{"compound": "MgSb2O6", "space_group": "P42/mnm", "method": "HSE06 with spin-orbit coupling where it matters, at 300 K", "electron density-of-states effective mass (HSE06) [m₀]": 0.31}